DFT results

We ran LDA on a substitutional H impurity at the O site in stishovite (SiO₂) in P4₂/mnm (6.25% H) (remark: doubtful: the moment doesn't fit the electron count, so bands are partly filled on this k-mesh) and found that its net spin moment of the cell is 0.541 μB and its largest spin moment on one atom is 0.110 μB.
When InHg₂CsSe₄ in I222 is calculated with PBEsol, the lowest optical phonon at the zone centre (negative if imaginary) is 21.97 cm⁻¹.
We ran revTPSS on In₄HgP₄S (11-20) in R3m (8.3 Å film) and found that its ionization potential is 5.4 eV.
When ordered Al₀.₂₅In₀.₅Ga₀.₂₅Se₀.₅S₀.₅ in Cm is calculated with PET-MAD-S 1.6+D3(BJ) (machine-learned potential), the bulk modulus is 29 GPa.
We ran HSE06 on a substitutional Be impurity at the Mg site in Hg₂MgTe₃ in Imm2 (1 in 5) (remark: doubtful: it includes the strain energy of another functional's geometry) and found that its substitution energy is 1.3 eV.
We ran HSE06 on the (111) surface of Y6In2N in Fm-3m (5.5 Å film) (remark: doubtful: it includes the strain energy of another functional's geometry) and found that its surface energy is 1.0 J/m2.
We ran SG4 on a substitutional Sn impurity at the Ga site (site 3 of 6) in Ga₆PAs₅ in Pm (1 in 12) and found that its calculated widest gap near the Fermi level is 0.350 eV and its calculated gap between filled and empty levels is 0.000 eV.
We ran LDA on a neutral Se vacancy (site 2 of 6) in Ga8TeSe6S in P3m1 (48-atom cell, from the pure elements) (remark: doubtful: it includes the strain energy of another functional's geometry) and found that its formation energy is 3.1 eV.
We ran HSE06 on WHf₂Si₂ in P4/mbm and found that its formation energy is -0.8 eV/atom.
We ran HSE06 on β-TaLi₃O₄ in C2/c and found that its formation energy is -2.6 eV/atom.
When a substitutional Sb impurity at the S site in ordered MgS₀.₂Se₀.₈ in Immm (1 in 7) is calculated with HLE16, the calculated widest gap near the Fermi level is 1.204 eV and the calculated gap between filled and empty levels is 0.664 eV.
When Sc₅GeS₄ (001) in I4/m (10.4 Å film) is calculated with PET-OMat-S (machine-learned potential), the surface energy is 0.5 J/m2.
We ran HSE06 on ordered CdAs₁.₂₅P₀.₇₅ in P1 and found that its volume is 26 Å³/atom.
When cotunnite-type MnF₂ (001) (10.3 Å film) is calculated with N12 (remark: not the ground state), the magnetic moment is 1.7 μB/atom.
We ran AM05 on SnCd₃Se₄ (100) in I-42m (9.4 Å film) and found that its electron affinity is 5.0 eV.
We ran SOGGA11 on a substitutional Ge impurity at the Sn site in SnSr₂F₈ in C2/m (1 in 4) (remark: doubtful: it includes the strain energy of another functional's geometry) and found that its substitution energy is 0.5 eV.
When tetragonal GeP (110) in I4mm (10.0 Å film) is calculated with HISS, the density of states within about 0.2 eV of the Fermi level is 0.282 states/eV per atom.
We ran PBEsol on NiCaSi₂ in Cmcm and found that its lattice constant b is 6.663 Å, its density is 3.828 g/cm³, its mean distance to the nearest neighbour is 2.480 Å and its mean distance from Ni to its 6 nearest neighbours is 2.320 Å.
We ran PBEsol on NiPtFe₄ (110) in Pmmm (4.2 Å film) (remark: doubtful) and found that its density of states within about 0.2 eV of the Fermi level is 1.065 states/eV per atom and its spin polarisation near the Fermi level is -72.86 %.
When a neutral Sn vacancy (site 1 of 2) in PtSn₄S₁₀ in P-3m1 (45-atom cell) is calculated with HISS, the calculated gap between filled and empty levels is 0.923 eV.
When OsTiHf₂ in P4/mmm is calculated with r2SCAN, the lattice constant a is 3.225 Å, the lattice constant c is 7.080 Å, the density is 13.42 g/cm³, the mean distance to the nearest neighbour is 2.843 Å and the mean distance from Os to its 8 nearest neighbours is 2.796 Å.
When Pt2Ag in P21/m is calculated with r²SCAN+SOC, the density of states within about 0.4 eV of the Fermi level is 0.854 states/eV per atom.
We ran PET-OMat-S (machine-learned potential) on Mo₂AgLaO₈ in I-4 and found that its shear modulus (Hill average) is 22.34 GPa, its Young's modulus (Hill average) is 60.59 GPa, its elastic constant C11 is 106.5 GPa, its elastic constant C12 is 58.91 GPa, its elastic constant C13 is 50.75 GPa and its elastic constant C33 is 98.57 GPa.
We ran PBEsol on Fe substituting for Co (next to 9 Co and 3 Ni) in Co3Ni in P-6m2 (3.7% Fe) and found that its lattice constant a is 2.455 Å, its lattice constant c is 7.960 Å, its mean distance from the doped site to its 12 nearest neighbours is 2.459 Å and its change in volume per atom is 0.301 %.